Relaxed structures from a DFT study of the reaction O-H* + InMe2(dmp) → O-InMe(dmp)* + CH4 (first ligand exchange; dmp = 3-dimethylaminopropyl) on hydroxylated rutile SnO2(110), with 4.7 terminal OH and 4.7 bridging OH per nm²

They can include metastable forms and reference structures, such as a clean host or a free molecule. Learned potentials proposed many of the starting structures, and made any amorphous part.

A slab (C7H42InNO108Sn48), relaxed in r2SCAN+rVV10 with the first 90 atoms held:
207
Lattice="11.7086 0 0 4.0184 10.9974 0 0 0 35" pbc="T T F"
H 0.828 0.143 6.003
H 3.453 1.976 6.006
H 6.062 3.806 6
H 8.692 5.643 6.003
H 11.317 7.475 6.007
H 13.927 9.304 6.001
O 2.922 1.295 6.444
O 5.537 3.125 6.444
O 8.164 4.962 6.444
O 10.786 6.794 6.445
O 13.402 8.622 6.445
O 4.319 10.459 6.444
H 6.565 1.755 6.693
H 9.187 3.588 6.692
H 11.807 5.422 6.694
H 2.718 7.256 6.695
H 5.341 9.089 6.694
H 7.963 10.921 6.693
O 7.095 1.01 7.107
O 9.716 2.843 7.107
O 12.337 4.676 7.109
O 3.249 6.51 7.108
O 5.871 8.343 7.108
O 8.492 10.176 7.108
O 9.669 0.12 8.24
O 12.29 1.953 8.241
O 3.202 3.786 8.242
O 5.824 5.619 8.24
O 8.445 7.452 8.241
O 11.066 9.284 8.242
Sn 2.659 1.777 8.392
Sn 5.279 3.61 8.392
Sn 7.901 5.443 8.391
Sn 10.522 7.275 8.392
Sn 13.143 9.109 8.392
Sn 4.056 10.942 8.392
Sn 8.5 1.793 8.464
Sn 11.122 3.626 8.466
Sn 2.034 5.459 8.466
Sn 4.655 7.292 8.465
Sn 7.277 9.125 8.466
Sn 9.898 10.958 8.466
O 4.719 1.633 8.638
O 7.339 3.466 8.635
O 9.961 5.299 8.638
O 12.582 7.132 8.639
O 3.494 8.965 8.635
O 6.116 10.798 8.637
O 7.262 0.776 9.745
O 9.883 2.609 9.745
O 12.504 4.442 9.746
O 3.417 6.274 9.745
O 6.038 8.107 9.745
O 8.659 9.94 9.746
O 11.658 0.071 10.449
O 2.571 1.904 10.45
O 5.192 3.738 10.449
O 7.813 5.571 10.449
O 10.434 7.403 10.45
O 13.055 9.236 10.45
Sn 1.314 0.911 11.747
O 5.114 1.058 11.712
Sn 3.936 2.744 11.747
O 7.735 2.891 11.712
Sn 6.556 4.577 11.747
O 10.356 4.724 11.713
Sn 9.178 6.41 11.747
O 12.977 6.557 11.713
Sn 11.799 8.243 11.747
O 3.89 8.39 11.713
Sn 14.42 10.076 11.748
O 6.511 10.223 11.714
Sn 7.173 0.905 11.802
Sn 9.794 2.737 11.802
Sn 12.415 4.57 11.802
Sn 3.328 6.403 11.802
Sn 5.949 8.236 11.802
Sn 8.57 10.069 11.802
O 9.226 0.759 11.857
O 11.847 2.592 11.857
O 2.76 4.425 11.857
O 5.381 6.258 11.858
O 8.002 8.091 11.858
O 10.623 9.924 11.857
O 2.657 1.782 13.054
O 5.278 3.615 13.054
O 7.899 5.448 13.054
O 10.52 7.281 13.055
O 13.141 9.114 13.055
O 4.054 10.947 13.054
O 7.121 0.975 13.849
O 9.744 2.81 13.849
O 12.365 4.642 13.849
O 3.279 6.475 13.85
O 5.898 8.307 13.85
O 8.52 10.142 13.849
O 9.642 0.166 15.046
O 12.263 1.997 15.048
O 5.797 5.666 15.048
O 8.417 7.495 15.046
O 11.038 9.33 15.048
Sn 11.695 0.019 15.099
Sn 2.607 1.852 15.102
Sn 5.228 3.687 15.099
O 3.175 3.829 15.051
Sn 7.849 5.518 15.1
Sn 10.47 7.35 15.098
Sn 13.092 9.185 15.098
Sn 5.844 0.013 15.158
O 4.666 1.699 15.196
Sn 8.465 1.846 15.151
O 7.287 3.532 15.193
Sn 11.087 3.679 15.154
O 9.908 5.363 15.194
Sn 13.709 5.512 15.155
O 12.53 7.198 15.195
Sn 4.621 7.346 15.159
O 3.442 9.031 15.19
Sn 7.242 9.176 15.15
O 6.064 10.863 15.198
O 7.211 0.856 16.455
O 9.832 2.678 16.454
O 12.452 4.515 16.453
O 3.369 6.345 16.454
O 5.985 8.194 16.46
O 8.604 10.01 16.452
O 11.608 0.145 17.16
O 2.513 1.977 17.165
O 5.143 3.815 17.157
O 7.759 5.645 17.16
O 10.38 7.475 17.155
O 13.008 9.318 17.154
O 3.835 8.451 18.249
O 5.054 1.118 18.252
O 7.687 2.957 18.276
O 10.304 4.786 18.269
O 12.927 6.617 18.258
O 6.483 10.298 18.318
Sn 1.275 0.96 18.444
Sn 3.902 2.794 18.431
Sn 6.52 4.628 18.442
Sn 9.144 6.459 18.435
Sn 11.771 8.289 18.426
Sn 14.387 10.126 18.438
Sn 7.114 0.979 18.51
Sn 9.745 2.81 18.505
Sn 12.366 4.643 18.508
Sn 3.279 6.476 18.511
Sn 5.893 8.316 18.516
Sn 8.531 10.124 18.505
O 10.609 9.96 18.628
O 9.19 0.803 18.707
O 11.819 2.635 18.664
O 2.733 4.467 18.661
O 5.357 6.305 18.677
O 7.969 8.128 18.671
O 2.668 1.768 19.809
O 5.299 3.574 19.795
O 7.931 5.408 19.796
O 10.551 7.247 19.791
O 13.181 9.064 19.792
O 4.077 10.912 19.798
H 5.812 2.813 20.21
H 8.456 4.67 20.221
H 11.081 6.503 20.207
H 13.712 8.308 20.197
H 4.612 10.145 20.2
H 3.153 1.056 20.287
O 6.634 1.357 20.435
O 5.571 8.855 20.434
O 9.516 3.295 20.462
O 12.109 5.131 20.457
O 2.998 6.959 20.457
O 8.401 10.523 20.505
H 5.177 0.067 20.698
H 9.067 2.582 20.937
H 11.576 4.451 20.894
H 2.461 6.278 20.889
H 5.14 8.149 20.935
H 7.351 1.281 21.133
H 11.172 9.972 21.386
H 7.205 6.927 21.683
H 13.707 10.735 21.926
H 10.309 1.356 22.26
H 1.977 0.271 22.511
H 10.216 7.918 22.53
C 11.269 9.795 22.461
C 9.62 0.583 22.607
N 8.252 1.108 22.619
C 7.07 7.428 22.643
H 12.228 9.276 22.593
In 7.998 9.415 22.578
H 6.006 7.483 22.881
H 8.887 3.079 23.012
C 10.132 8.918 22.964
H 3.438 1.103 23.071
C 7.302 0.13 23.188
C 2.852 0.186 23.162
H 6.31 0.596 23.163
H 7.177 2.756 23.349
C 8.185 2.342 23.404
H 7.569 6.833 23.413
H 9.937 0.262 23.611
H 10.202 8.787 24.052
H 2.496 0.109 24.192
H 11.566 10.957 24.25
H 8.431 2.161 24.461

A slab (C7H42InNO108Sn48), relaxed in r2SCAN+rVV10 with the first 90 atoms held:
207
Lattice="11.7086 0 0 4.0184 10.9974 0 0 0 35" pbc="T T F"
H 0.828 0.143 6.003
H 3.453 1.976 6.006
H 6.062 3.806 6
H 8.692 5.643 6.003
H 11.317 7.475 6.007
H 13.927 9.304 6.001
O 2.922 1.295 6.444
O 5.537 3.125 6.444
O 8.164 4.962 6.444
O 10.786 6.794 6.445
O 13.402 8.622 6.445
O 4.319 10.459 6.444
H 6.565 1.755 6.693
H 9.187 3.588 6.692
H 11.807 5.422 6.694
H 2.718 7.256 6.695
H 5.341 9.089 6.694
H 7.963 10.921 6.693
O 7.095 1.01 7.107
O 9.716 2.843 7.107
O 12.337 4.676 7.109
O 3.249 6.51 7.108
O 5.871 8.343 7.108
O 8.492 10.176 7.108
O 9.669 0.12 8.24
O 12.29 1.953 8.241
O 3.202 3.786 8.242
O 5.824 5.619 8.24
O 8.445 7.452 8.241
O 11.066 9.284 8.242
Sn 2.659 1.777 8.392
Sn 5.279 3.61 8.392
Sn 7.901 5.443 8.391
Sn 10.522 7.275 8.392
Sn 13.143 9.109 8.392
Sn 4.056 10.942 8.392
Sn 8.5 1.793 8.464
Sn 11.122 3.626 8.466
Sn 2.034 5.459 8.466
Sn 4.655 7.292 8.465
Sn 7.277 9.125 8.466
Sn 9.898 10.958 8.466
O 4.719 1.633 8.638
O 7.339 3.466 8.635
O 9.961 5.299 8.638
O 12.582 7.132 8.639
O 3.494 8.965 8.635
O 6.116 10.798 8.637
O 7.262 0.776 9.745
O 9.883 2.609 9.745
O 12.504 4.442 9.746
O 3.417 6.274 9.745
O 6.038 8.107 9.745
O 8.659 9.94 9.746
O 11.658 0.071 10.449
O 2.571 1.904 10.45
O 5.192 3.738 10.449
O 7.813 5.571 10.449
O 10.434 7.403 10.45
O 13.055 9.236 10.45
Sn 1.314 0.911 11.747
O 5.114 1.058 11.712
Sn 3.936 2.744 11.747
O 7.735 2.891 11.712
Sn 6.556 4.577 11.747
O 10.356 4.724 11.713
Sn 9.178 6.41 11.747
O 12.977 6.557 11.713
Sn 11.799 8.243 11.747
O 3.89 8.39 11.713
Sn 14.42 10.076 11.748
O 6.511 10.223 11.714
Sn 7.173 0.905 11.802
Sn 9.794 2.737 11.802
Sn 12.415 4.57 11.802
Sn 3.328 6.403 11.802
Sn 5.949 8.236 11.802
Sn 8.57 10.069 11.802
O 9.226 0.759 11.857
O 11.847 2.592 11.857
O 2.76 4.425 11.857
O 5.381 6.258 11.858
O 8.002 8.091 11.858
O 10.623 9.924 11.857
O 2.657 1.782 13.054
O 5.278 3.615 13.054
O 7.899 5.448 13.054
O 10.52 7.281 13.055
O 13.141 9.114 13.055
O 4.054 10.947 13.054
O 12.362 4.641 13.849
O 3.279 6.477 13.85
O 5.897 8.307 13.85
O 8.523 10.143 13.849
O 7.122 0.974 13.852
O 9.743 2.808 13.851
O 12.262 1.998 15.05
O 3.176 3.83 15.046
O 5.795 5.666 15.048
O 8.417 7.494 15.049
Sn 11.695 0.019 15.097
O 9.642 0.165 15.051
Sn 2.607 1.854 15.101
Sn 5.229 3.686 15.1
Sn 7.849 5.516 15.099
Sn 13.709 5.512 15.145
Sn 10.47 7.352 15.098
Sn 7.243 9.177 15.147
Sn 13.093 9.185 15.098
O 11.04 9.33 15.052
Sn 5.846 0.015 15.163
O 4.665 1.7 15.197
Sn 8.464 1.845 15.158
O 7.286 3.531 15.194
Sn 11.085 3.678 15.157
O 9.909 5.365 15.194
O 12.529 7.197 15.2
Sn 4.62 7.346 15.16
O 3.442 9.029 15.187
O 6.065 10.865 15.199
O 12.464 4.515 16.45
O 8.606 10.003 16.449
O 7.21 0.859 16.463
O 9.827 2.686 16.459
O 3.361 6.342 16.457
O 5.985 8.194 16.457
O 11.612 0.138 17.153
O 2.512 1.991 17.166
O 5.138 3.82 17.161
O 7.755 5.637 17.157
O 10.383 7.477 17.16
O 13.012 9.307 17.156
O 5.046 1.112 18.232
O 10.327 4.808 18.24
O 3.83 8.453 18.243
O 7.691 2.959 18.295
O 12.929 6.613 18.31
O 6.484 10.299 18.308
Sn 1.276 0.958 18.435
Sn 3.908 2.789 18.436
Sn 9.138 6.455 18.426
Sn 11.771 8.291 18.426
Sn 14.385 10.134 18.435
Sn 7.111 0.981 18.528
Sn 9.74 2.815 18.516
Sn 6.519 4.625 18.451
Sn 12.366 4.631 18.497
Sn 3.284 6.479 18.509
Sn 5.892 8.318 18.51
Sn 8.532 10.122 18.501
O 11.817 2.625 18.641
O 10.608 9.956 18.63
O 9.19 0.805 18.691
O 2.732 4.469 18.717
O 5.358 6.306 18.67
O 7.966 8.126 18.667
O 2.664 1.766 19.813
O 5.303 3.56 19.8
O 7.937 5.404 19.793
O 10.532 7.266 19.799
O 13.172 9.076 19.795
O 4.079 10.913 19.792
H 5.82 2.779 20.202
H 8.47 4.646 20.197
H 13.702 8.341 20.218
H 4.618 10.147 20.19
H 3.149 1.047 20.282
H 11.024 6.563 20.282
O 6.584 1.349 20.429
O 5.567 8.854 20.43
O 9.484 3.326 20.454
O 11.96 4.933 20.472
O 3.096 7.018 20.462
O 8.382 10.511 20.5
H 5.154 0.064 20.698
H 10.315 3.757 20.726
H 5.07 8.161 20.888
H 2.773 6.304 21.02
H 12.632 4.582 21.064
H 7.287 1.261 21.182
H 11.077 9.89 21.405
H 7.113 6.861 21.683
H 13.517 10.715 21.834
H 10.016 1.398 21.984
H 1.917 0.245 22.495
C 9.438 0.606 22.459
H 10.114 7.819 22.532
In 7.91 9.356 22.549
C 11.169 9.703 22.48
N 8.048 1.042 22.572
C 6.973 7.37 22.638
H 12.133 9.191 22.613
H 8.558 3.058 22.758
H 5.907 7.44 22.866
H 3.411 1.048 23.011
C 10.034 8.819 22.966
C 2.801 0.15 23.13
C 7.189 0.037 23.213
H 6.177 0.458 23.244
C 7.963 2.314 23.285
H 6.924 2.648 23.31
H 9.87 0.38 23.446
H 7.463 6.784 23.42
H 10.078 8.69 24.055
H 2.466 0.1 24.168
H 8.325 2.223 24.319
H 11.52 10.878 24.259

A slab (C7H42InNO108Sn48), relaxed in r2SCAN+rVV10 with the first 90 atoms held:
207
Lattice="11.7086 0 0 4.0184 10.9974 0 0 0 35" pbc="T T F"
H 0.828 0.143 6.003
H 3.453 1.976 6.006
H 6.062 3.806 6
H 8.692 5.643 6.003
H 11.317 7.475 6.007
H 13.927 9.304 6.001
O 2.922 1.295 6.444
O 5.537 3.125 6.444
O 8.164 4.962 6.444
O 10.786 6.794 6.445
O 13.402 8.622 6.445
O 4.319 10.459 6.444
H 6.565 1.755 6.693
H 9.187 3.588 6.692
H 11.807 5.422 6.694
H 2.718 7.256 6.695
H 5.341 9.089 6.694
H 7.963 10.921 6.693
O 7.095 1.01 7.107
O 9.716 2.843 7.107
O 12.337 4.676 7.109
O 3.249 6.51 7.108
O 5.871 8.343 7.108
O 8.492 10.176 7.108
O 9.669 0.12 8.24
O 12.29 1.953 8.241
O 3.202 3.786 8.242
O 5.824 5.619 8.24
O 8.445 7.452 8.241
O 11.066 9.284 8.242
Sn 2.659 1.777 8.392
Sn 5.279 3.61 8.392
Sn 7.901 5.443 8.391
Sn 10.522 7.275 8.392
Sn 13.143 9.109 8.392
Sn 4.056 10.942 8.392
Sn 8.5 1.793 8.464
Sn 11.122 3.626 8.466
Sn 2.034 5.459 8.466
Sn 4.655 7.292 8.465
Sn 7.277 9.125 8.466
Sn 9.898 10.958 8.466
O 4.719 1.633 8.638
O 7.339 3.466 8.635
O 9.961 5.299 8.638
O 12.582 7.132 8.639
O 3.494 8.965 8.635
O 6.116 10.798 8.637
O 7.262 0.776 9.745
O 9.883 2.609 9.745
O 12.504 4.442 9.746
O 3.417 6.274 9.745
O 6.038 8.107 9.745
O 8.659 9.94 9.746
O 11.658 0.071 10.449
O 2.571 1.904 10.45
O 5.192 3.738 10.449
O 7.813 5.571 10.449
O 10.434 7.403 10.45
O 13.055 9.236 10.45
Sn 1.314 0.911 11.747
O 5.114 1.058 11.712
Sn 3.936 2.744 11.747
O 7.735 2.891 11.712
Sn 6.556 4.577 11.747
O 10.356 4.724 11.713
Sn 9.178 6.41 11.747
O 12.977 6.557 11.713
Sn 11.799 8.243 11.747
O 3.89 8.39 11.713
Sn 14.42 10.076 11.748
O 6.511 10.223 11.714
Sn 7.173 0.905 11.802
Sn 9.794 2.737 11.802
Sn 12.415 4.57 11.802
Sn 3.328 6.403 11.802
Sn 5.949 8.236 11.802
Sn 8.57 10.069 11.802
O 9.226 0.759 11.857
O 11.847 2.592 11.857
O 2.76 4.425 11.857
O 5.381 6.258 11.858
O 8.002 8.091 11.858
O 10.623 9.924 11.857
O 2.657 1.782 13.054
O 5.278 3.615 13.054
O 7.899 5.448 13.054
O 10.52 7.281 13.055
O 13.141 9.114 13.055
O 4.054 10.947 13.054
O 7.121 0.975 13.856
O 9.745 2.809 13.856
O 12.366 4.64 13.856
O 3.279 6.474 13.855
O 5.898 8.307 13.856
O 8.521 10.141 13.856
Sn 11.694 0.018 15.097
O 9.641 0.165 15.062
Sn 2.608 1.851 15.095
O 12.262 1.997 15.066
Sn 5.229 3.685 15.097
O 3.177 3.83 15.068
Sn 7.851 5.517 15.097
O 5.798 5.665 15.066
Sn 10.472 7.349 15.095
O 8.417 7.496 15.064
Sn 13.092 9.184 15.096
O 11.037 9.33 15.064
Sn 5.844 0.013 15.159
O 4.668 1.699 15.208
Sn 8.465 1.845 15.151
O 7.288 3.531 15.212
Sn 11.087 3.679 15.16
O 9.908 5.363 15.205
Sn 13.709 5.513 15.156
O 12.531 7.199 15.208
Sn 4.621 7.346 15.157
O 3.441 9.031 15.21
Sn 7.242 9.178 15.152
O 6.062 10.863 15.211
O 7.212 0.855 16.47
O 9.823 2.679 16.469
O 12.453 4.521 16.466
O 3.366 6.354 16.466
O 5.982 8.197 16.47
O 8.593 10.028 16.469
O 11.608 0.139 17.169
O 2.527 1.964 17.165
O 5.15 3.805 17.171
O 7.763 5.639 17.168
O 10.385 7.473 17.159
O 13.003 9.317 17.168
O 5.069 1.128 18.307
O 7.684 2.943 18.348
O 10.303 4.784 18.276
O 12.938 6.623 18.296
O 3.843 8.454 18.313
Sn 1.276 0.967 18.436
Sn 3.898 2.798 18.432
Sn 6.526 4.624 18.44
Sn 9.15 6.458 18.432
Sn 11.766 8.285 18.433
Sn 14.383 10.124 18.439
O 6.468 10.288 18.369
Sn 7.121 0.961 18.515
Sn 9.751 2.809 18.515
Sn 12.367 4.644 18.515
Sn 3.285 6.471 18.516
Sn 5.905 8.301 18.518
Sn 8.523 10.134 18.516
O 9.195 0.802 18.74
O 11.823 2.634 18.667
O 2.735 4.468 18.679
O 5.36 6.293 18.686
O 7.978 8.132 18.682
O 10.591 9.949 18.665
O 2.672 1.772 19.807
O 5.291 3.594 19.822
O 7.93 5.401 19.806
O 10.561 7.233 19.796
O 13.162 9.081 19.817
O 4.067 10.923 19.808
H 3.185 1.033 20.228
H 8.462 4.672 20.231
H 11.092 6.484 20.204
H 13.69 8.337 20.223
H 4.591 10.196 20.235
H 5.785 2.876 20.282
O 6.694 1.232 20.499
O 9.588 3.341 20.481
O 12.099 5.111 20.471
O 3.049 6.938 20.489
O 5.609 8.7 20.508
O 8.261 10.59 20.512
H 5.074 0.023 20.794
H 4.962 8.049 20.828
H 11.514 4.443 20.861
H 2.51 6.254 20.913
H 9.291 2.613 21.035
H 7.396 0.933 21.086
H 7.959 7.407 21.181
H 1.776 1.048 22.145
C 8.246 7.737 22.175
H 9.313 7.954 22.185
H 4.606 10.759 22.416
H 5.845 6.458 22.476
In 7.17 9.642 22.455
C 1.569 0.134 22.701
H 4.044 7.837 22.726
H 8.14 5.711 22.921
C 7.835 6.724 23.224
H 4.908 0.599 23.297
C 6.327 6.695 23.43
H 1.569 0.373 23.767
C 4.352 8.049 23.751
C 8.705 10.657 23.809
N 5.806 8.003 23.865
H 9.595 10.034 23.892
H 3.995 9.041 24.029
H 6.031 5.917 24.151
H 8.342 6.912 24.176
H 3.877 7.307 24.41
H 8.267 10.858 24.787
C 6.205 8.321 25.235
H 7.29 8.352 25.32
H 5.815 9.304 25.502
H 5.813 7.58 25.947

A slab (C7H42InNO108Sn48, net moment 2 μB), relaxed in r2SCAN+rVV10 with the first 90 atoms held:
207
Lattice="11.7086 0 0 4.0184 10.9974 0 0 0 35" pbc="T T F"
H 0.828 0.143 6.003
H 3.453 1.976 6.006
H 6.062 3.806 6
H 8.692 5.643 6.003
H 11.317 7.475 6.007
H 13.927 9.304 6.001
O 2.922 1.295 6.444
O 5.537 3.125 6.444
O 8.164 4.962 6.444
O 10.786 6.794 6.445
O 13.402 8.622 6.445
O 4.319 10.459 6.444
H 6.565 1.755 6.693
H 9.187 3.588 6.692
H 11.807 5.422 6.694
H 2.718 7.256 6.695
H 5.341 9.089 6.694
H 7.963 10.921 6.693
O 7.095 1.01 7.107
O 9.716 2.843 7.107
O 12.337 4.676 7.109
O 3.249 6.51 7.108
O 5.871 8.343 7.108
O 8.492 10.176 7.108
O 9.669 0.12 8.24
O 12.29 1.953 8.241
O 3.202 3.786 8.242
O 5.824 5.619 8.24
O 8.445 7.452 8.241
O 11.066 9.284 8.242
Sn 2.659 1.777 8.392
Sn 5.279 3.61 8.392
Sn 7.901 5.443 8.391
Sn 10.522 7.275 8.392
Sn 13.143 9.109 8.392
Sn 4.056 10.942 8.392
Sn 8.5 1.793 8.464
Sn 11.122 3.626 8.466
Sn 2.034 5.459 8.466
Sn 4.655 7.292 8.465
Sn 7.277 9.125 8.466
Sn 9.898 10.958 8.466
O 4.719 1.633 8.638
O 7.339 3.466 8.635
O 9.961 5.299 8.638
O 12.582 7.132 8.639
O 3.494 8.965 8.635
O 6.116 10.798 8.637
O 7.262 0.776 9.745
O 9.883 2.609 9.745
O 12.504 4.442 9.746
O 3.417 6.274 9.745
O 6.038 8.107 9.745
O 8.659 9.94 9.746
O 11.658 0.071 10.449
O 2.571 1.904 10.45
O 5.192 3.738 10.449
O 7.813 5.571 10.449
O 10.434 7.403 10.45
O 13.055 9.236 10.45
Sn 1.314 0.911 11.747
O 5.114 1.058 11.712
Sn 3.936 2.744 11.747
O 7.735 2.891 11.712
Sn 6.556 4.577 11.747
O 10.356 4.724 11.713
Sn 9.178 6.41 11.747
O 12.977 6.557 11.713
Sn 11.799 8.243 11.747
O 3.89 8.39 11.713
Sn 14.42 10.076 11.748
O 6.511 10.223 11.714
Sn 7.173 0.905 11.802
Sn 9.794 2.737 11.802
Sn 12.415 4.57 11.802
Sn 3.328 6.403 11.802
Sn 5.949 8.236 11.802
Sn 8.57 10.069 11.802
O 9.226 0.759 11.857
O 11.847 2.592 11.857
O 2.76 4.425 11.857
O 5.381 6.258 11.858
O 8.002 8.091 11.858
O 10.623 9.924 11.857
O 2.657 1.782 13.054
O 5.278 3.615 13.054
O 7.899 5.448 13.054
O 10.52 7.281 13.055
O 13.141 9.114 13.055
O 4.054 10.947 13.054
O 7.125 0.975 13.86
O 9.746 2.807 13.86
O 12.366 4.638 13.86
O 3.277 6.471 13.859
O 5.897 8.306 13.855
O 8.524 10.142 13.857
Sn 11.696 0.017 15.097
O 9.642 0.163 15.079
Sn 2.61 1.85 15.094
O 12.264 1.995 15.082
Sn 5.231 3.684 15.096
O 3.177 3.83 15.084
Sn 7.851 5.516 15.098
O 5.798 5.665 15.077
Sn 10.472 7.349 15.094
O 8.416 7.496 15.074
Sn 7.242 9.177 15.141
Sn 13.093 9.182 15.096
O 11.038 9.331 15.078
Sn 5.847 0.016 15.157
O 4.668 1.698 15.216
Sn 8.467 1.846 15.157
O 7.289 3.532 15.223
Sn 11.087 3.678 15.16
O 9.907 5.363 15.221
Sn 13.707 5.512 15.16
O 12.53 7.198 15.216
Sn 4.619 7.344 15.151
O 3.443 9.029 15.22
O 6.063 10.861 15.222
O 7.203 0.862 16.482
O 9.828 2.678 16.478
O 12.448 4.522 16.475
O 3.367 6.364 16.476
O 5.982 8.2 16.469
O 8.588 10.026 16.471
O 11.618 0.125 17.185
O 2.536 1.951 17.175
O 5.153 3.801 17.177
O 7.758 5.644 17.185
O 10.382 7.478 17.169
O 13.013 9.304 17.176
O 5.059 1.118 18.339
O 10.297 4.778 18.312
O 12.936 6.624 18.309
Sn 1.279 0.967 18.439
Sn 3.899 2.801 18.439
O 7.698 2.956 18.362
Sn 6.523 4.62 18.448
Sn 9.155 6.453 18.435
Sn 11.766 8.289 18.44
O 3.863 8.461 18.375
Sn 14.379 10.124 18.447
O 6.464 10.275 18.424
Sn 7.119 0.969 18.525
Sn 9.756 2.798 18.522
Sn 12.367 4.644 18.519
Sn 3.283 6.469 18.517
Sn 5.916 8.286 18.502
Sn 8.53 10.126 18.503
O 9.191 0.792 18.733
O 11.833 2.632 18.682
O 2.734 4.466 18.689
O 5.361 6.296 18.707
O 7.977 8.126 18.716
O 10.592 9.957 18.691
O 2.672 1.766 19.829
O 5.296 3.581 19.831
O 7.917 5.422 19.84
O 10.559 7.235 19.809
O 13.168 9.076 19.829
O 4.05 10.954 19.843
H 3.193 1.031 20.232
H 5.799 2.822 20.234
H 11.096 6.488 20.212
H 13.692 8.327 20.227
H 8.412 4.713 20.306
H 4.557 10.234 20.276
O 6.698 1.302 20.506
O 9.592 3.205 20.518
O 12.103 5.113 20.484
O 3.033 6.906 20.497
O 8.262 10.521 20.525
O 5.65 8.636 20.555
H 9.096 10.905 20.849
H 11.494 4.457 20.857
H 2.454 6.231 20.883
H 4.978 8.004 20.859
H 7.507 1.526 20.982
H 9.869 2.458 21.057
H 8.485 7.347 21.303
H 2.036 0.895 22.248
In 7.068 9.342 22.195
H 6.169 6.12 22.309
C 8.474 7.713 22.329
H 4.109 7.112 22.522
H 9.482 8.063 22.548
H 4.832 10.75 22.824
C 1.872 0.016 22.871
H 8.465 5.647 22.989
H 10.133 10.52 23.024
H 4.879 0.912 23.193
C 6.513 6.42 23.305
C 8.026 6.609 23.281
C 4.357 7.488 23.515
C 9.324 10.99 23.563
N 5.8 7.661 23.652
H 3.857 8.447 23.662
H 2.124 0.271 23.901
H 6.233 5.618 24.009
H 3.966 6.774 24.257
H 8.388 6.8 24.295
H 9.061 10.636 24.549
C 6.114 8.109 25.006
H 7.17 8.369 25.089
H 5.524 8.997 25.234
H 5.887 7.332 25.751
